DFT results

r2SCAN meta-GGA gives Rh<sub>5</sub>La<sub>2</sub>B<sub>4</sub> (Fmmm, #69) a ΔH<sub>f</sub> of -0.8 eV atom⁻¹.
r2SCAN meta-GGA predicts that BaUO<sub>4</sub> (barium uranate) (Pbcm, #57) has a ΔH<sub>f</sub> of -3.4 eV atom⁻¹. Measurements on it find a formation enthalpy of -1993.8 kJ/mol (298.15 K, solution calorimetry).
r2SCAN+rVV10 gives Ag3BiTe4 (R3m) a B<sub>0</sub> of 48 GPa.
r2SCAN meta-GGA predicts that the (111) surface plane of Ni<sub>6</sub>VGe (P4/mmm, #123) has a WF of 4.5 eV.
PET-MAD gives the (101) surface plane of WVAsP (Pmn2<sub>1</sub>, #31) a machine learning force field (MLFF) energy of nondissociative H<sub>2</sub>O adsorption at MLFF-relaxed geometries of -0.86 eV.
HSE06+D3 predicts that PtPS (Pbcn, #60) has a net magnetic moment μ of 0.0 μB/atom.
HSE06 hybrid DFT predicts that SnDy2S5 (Pbam) (remark: 4f levels left out) has a calculated direct band gap of 1.02 eV and a calculated band gap in the presence of spin-orbit coupling of 0.97 eV.
r2SCAN meta-GGA gives the (10-11) surface plane of AlB2-type yttrium disilicide a WF of 4.1 eV. As measured, YSi2 (phase not stated) has a work function of 3 eV.
r2SCAN meta-GGA predicts that AlCo<sub>4</sub>Fe<sub>3</sub> (Im-3m, #229) has a shear modulus G of 121 GPa and a Young modulus of 302 GPa.
r2SCAN meta-GGA predicts that the dilute limit of Li doping in Ta<sub>4</sub>C<sub>2</sub>N (R-3m, #166) has an enthalpy of solution of Li of -1.21 eV, a solution enthalpy ΔH<sub>sol</sub> of Li at the solid solubility limit of -0.41 eV and a change in supercell volume due to one Li atom of -3.6 Å^3.
r2SCAN meta-GGA gives the (110) surface plane of Sn<sub>4</sub>Rh<sub>4</sub>Ba<sub>3</sub> (I-43m, #217) a WF of 2.2 eV.
r2SCAN meta-GGA gives the (103) surface plane of ThCr2Si2-type Pd<sub>2</sub>SrSb<sub>2</sub> an E<sub>surf</sub> of 0.5 J m⁻².